{"compound": "amorphous InGaZnO4 of low density (5.24 g/cm³)", "system": "O atom (neighbours Ga at 1.84 Å (which has 4 O), Ga at 1.97 Å (5 O), Zn at 2.03 Å (5 O), In at 2.64 Å (5 O); 2.25 Å from the defect) at an O vacancy (charge +2; the missing O was bonded to 1 In and 2 Ga; nearest metals Ga at 2.0 Å, In at 2.6 Å, Zn at 2.8 Å, Ga at 2.8 Å and Ga at 3.2 Å), 1 eV broadening, energy scale calibrated to ZnO's measured peak", "method": "r2SCAN with a full core hole", "remark": "not checked against measurements; a learned potential made the glass; includes a lasting rearrangement of the glass", "O K-edge absorption cross section at the 1st of 2 peaks [Mb]": 1.19, "absolute height of the 2nd of 2 peaks in the oxygen K-edge absorption spectrum [Mb]": 0.81}